- wurtzite gallium nitride [#186], complex of a Li atom occupying a Ga lattice site and a B atom occupying a Ga lattice site, charge -1, spin 1/2, about C1 symmetry, nucleus: Ga with 4 N at 1.94 to 2.00 Å, 3.27 Å from the atom with the most spin: DFT-HSE06 (remark: the isotropic part lacks core polarization) ⁶⁹Ga principal hyperfine coupling constant (smallest in magnitude) -8.57 MHz, gallium-69 hyperfine parameter along the principal axis of second-strongest coupling -10.1 MHz, principal value of A(⁶⁹Ga) with the greatest magnitude -10.8 MHz